HSE06 on r2SCAN geometries gives a Ga atom (bonded to 4 O; 3.80 Å from the defect) at an O vacancy holding two H (charge 0; as two H on metals; the missing O was bonded to 3 In and 1 Zn; nearest metals In at 1.8 Å, Zn at 2.0 Å, In at 2.2 Å, In at 2.6 Å and Ga at 3.5 Å) in amorphous InGaZnO4 (a-InGaZnO4) (remark: such values missed their lab check; a learned potential made the glass; includes a lasting rearrangement of the glass) a NQCC C_Q for Ga-71 of 11.9 MHz.